Simulation summary

[r2SCAN] Ga3PAs2 (Immm, no. 71): density of states within about 0.2 eV of the Fermi level = 0.495 states/eV per atom